First-principles data

Q: What does ωB97M-V//ωB97X-D3(BJ) give for gaseous MnBr(CO)4 (name: bromotetracarbonylmanganese)?
A: The Mn 3d contribution to the orbital occupied by the extra electron at the optimized anion geometry is 55 %, the C 2p contribution to the orbital occupied by the extra electron at the optimized anion geometry is 19 %, the O 2p contribution to the orbital occupied by the extra electron at the optimized anion geometry is 9 %, the Br 4p contribution to the orbital occupied by the extra electron at the optimized anion geometry is 7 %, the C 2s contribution to the orbital occupied by the extra electron at the optimized anion geometry is 6 % and the RMS orbital radius of the additional electron in the relaxed negative ion is 1.7 angstrom.

Task: estimate the ωB97M-V//ωB97X-D3(BJ) result for gaseous MnMe(CO)3 (name: tricarbonyl(methyl)manganese).
Answer: Mn 3d contribution to the orbital occupied by the extra electron at the optimized anion geometry 64 %, C 2p contribution to the orbital occupied by the extra electron at the optimized anion geometry 16 %, C 2s contribution to the orbital occupied by the extra electron at the optimized anion geometry 8 %, O 2p contribution to the orbital occupied by the extra electron at the optimized anion geometry 7 %, fraction of the excess-electron orbital not spanned by the occupied free-atom shells at the anion equilibrium geometry 5 % and RMS orbital radius of the additional electron in the relaxed negative ion 1.5 angstrom

Q: What does ωB97M-V//ωB97X-D3(BJ) give for gaseous Mn(MeCp)(CO)3 (name: tricarbonyl(methylcyclopentadienyl)manganese) (remark: a structure keeps a stray imaginary mode; the ion is at best metastable)?
A: The Mn 3d contribution to the orbital occupied by the extra electron at the optimized anion geometry is 55 %, the C 2p contribution to the orbital occupied by the extra electron at the optimized anion geometry is 27 %, the C 2s contribution to the orbital occupied by the extra electron at the optimized anion geometry is 9 %, the O 2p contribution to the orbital occupied by the extra electron at the optimized anion geometry is 5 %, the fraction of the excess-electron orbital not spanned by the occupied free-atom shells at the anion equilibrium geometry is 5 % and the RMS orbital radius of the additional electron in the relaxed negative ion is 1.8 angstrom.

Task: estimate the ωB97M-V//ωB97X-D3(BJ) result for gaseous MnI(CO) (name: carbonyliodomanganese) (remark: spin-contaminated).
Answer: Mn 3d contribution to the orbital occupied by the extra electron at the optimized anion geometry 42 %, C 2p contribution to the orbital occupied by the extra electron at the optimized anion geometry 32 %, O 2p contribution to the orbital occupied by the extra electron at the optimized anion geometry 20 %, fraction of the excess-electron orbital not spanned by the occupied free-atom shells at the anion equilibrium geometry 5 % and RMS orbital radius of the additional electron in the relaxed negative ion 1.6 angstrom